Simulation summary

LaBi3O6 (I4/mmm, tetragonal)
functional: r²SCAN+rVV10
mean atomic volume: 17.4 Å3/atom

Al2Zr3P8O24F10 (P-1, triclinic)
functional: r²SCAN+rVV10
crystallographic density Dx: 3.09 g/cm3
energy above the lowest-energy combination of other phases: 26 meV per atom
crystal binding energy relative to isolated atoms: 5.78 eV atom⁻¹

MnIr2B2 (P-3m1, trigonal)
functional: r2SCAN meta-GGA
largest atomic magnetic moment: 4.04 Bohr magnetons
magnetisation μ0M: 0.00 T
modulus of the electron spin polarization P(EF): 0.00 %
FM stabilisation energy against the most favourable competing order: -4 meV per magnetic atom

BiAuSe2 (C2/m, monoclinic)
functional: r²SCAN+rVV10
crystallographic density Dx: 9.74 g/cm3
energy above the lowest-energy combination of other phases: 153 meV per atom
crystal binding energy relative to isolated atoms: 3.08 eV atom⁻¹
DOS at EF: 0.17 per eV per atom

Ti4Mn2Ge5 (Ibam, orthorhombic)
functional: r2SCAN meta-GGA
magnetic moment per atom: 0.00 Bohr magnetons per atom

Pr2CoNiC2 (I4_1/amd, tetragonal)
functional: r2SCAN meta-GGA
remark: not an altermagnet
spin polarisation of the current along its most favourable direction: 0.00 %
maximum altermagnetic spin splitting: 0.00 eV
average altermagnetic (AM) splitting of opposite-spin bands: 0.000 eV

lanthanum monofluoride (LaF) (P4_2/m, tetragonal)
functional: r2SCAN meta-GGA
heat of formation: -2.70 eV atom⁻¹

AlTa3N6 (C2/m, monoclinic)
functional: r²SCAN+rVV10
heat of formation: -1.32 eV atom⁻¹

Mg4NiMn3O8 (C222), (021) surface
functional: r²SCAN+U
surface energy σ: 1.31 J/m²

FePtSi2 (P2_1/c, monoclinic)
functional: r2SCAN meta-GGA
compression modulus: 181 GPa

chalcopyrite BeSiAs2 (I-42d)
functional: r2SCAN meta-GGA
heat of formation: -0.29 eV atom⁻¹

Fe3ReO8 (P1, triclinic)
functional: r2SCAN meta-GGA
heat of formation: -1.49 eV atom⁻¹

CoPd5Si3 (Amm2, orthorhombic)
functional: r2SCAN meta-GGA
crystallographic density Dx: 9.11 g/cm3
energy above the lowest-energy combination of other phases: 38 meV per atom
crystal binding energy relative to isolated atoms: 4.94 eV atom⁻¹
DOS at EF: 0.30 per eV per atom

MgZn3S4 (C2)
functional: GGA-PBEsol
heat of formation: -0.85 eV atom⁻¹

PtTiTe4 (P2/m, monoclinic)
functional: r2SCAN meta-GGA
mean atomic volume: 28.9 Å3/atom

Ag2RhSiSe5 (P2_1, monoclinic)
functional: r²SCAN+rVV10
heat of formation: -0.33 eV atom⁻¹